First-principles data

r2SCAN+D3(BJ) predicts that Zn2AsI (space group R3m) has a reciprocal of the direction-averaged inverse hole effective mass of 0.190 m0. GGA-PBEsol predicts that InSbSe2Te (space group R3m) (remark: doubtful: the gap is so narrow that the bands may be inverted) has a reciprocal of the direction-averaged inverse hole effective mass of 0.434 m0. RPBE+U predicts that TiSi2O6 (space group C222) (-1.5% biaxial strain in the (100) plane) has a reciprocal of the direction-averaged inverse hole effective mass of 2.198 m0. GGA-PBE gives GeSiO4 (space group F-43m) (remark: doubtful) a reciprocal of the direction-averaged inverse hole effective mass of 1.736 m0. GGA-PBE predicts that Y2Ga2AlInN6 (space group P1) (under biaxial strain of +1.6% in the (001) plane, other dimensions fixed) has a reciprocal of the direction-averaged inverse hole effective mass of 1.598 m0, a total energy per atom referenced to zero strain of 7.204 meV atom⁻¹ and a mean biaxial stress (tension positive) of 4.965 GPa. RPBE+D3 gives SnGeSi2O8 (space group Cmmm) (-1.6% equibiaxial strain in (001)) a reciprocal of the direction-averaged inverse hole effective mass of 1.367 m0. rSCAN predicts that In2SiO5 (space group Pnma) has a reciprocal of the direction-averaged inverse hole effective mass of 3.711 m0. GFN1-xTB (tight binding) predicts that 3C-SiC (-2.4% [001] uniaxial strain) has a reciprocal of the direction-averaged inverse hole effective mass of 0.832 m0, a total energy per atom referenced to zero strain of 4.944 meV atom⁻¹ and an axial stress under uniaxial loading (tensile positive) of -5.752 GPa. Experiment gives unstrained SiC (3C, F-43m) a hole mass of 0.45 m_e. AM05 predicts that HfGeSi2O8 (space group P3m1) has a reciprocal of the direction-averaged inverse hole effective mass of 1.905 m0. LDA gives TiO2(B) (space group C2/m) (-1.5% equibiaxial strain in (001)) (remark: doubtful) a reciprocal of the direction-averaged inverse hole effective mass of 3.702 m0. Experiment gives unstrained TiO2 (anatase, I41/amd) a hole mass of 0.8 m_e. GGA-PBEsol gives Al8As7Sb (space group Pm) (-2.4% [010] uniaxial strain) (remark: doubtful) a reciprocal of the direction-averaged inverse hole effective mass of 0.288 m0. GGA-PBEsol gives scandium lanthanum aluminum oxide (Sc2LaAlO6) (space group R3) (remark: doubtful) a reciprocal of the direction-averaged inverse hole effective mass of 2.046 m0.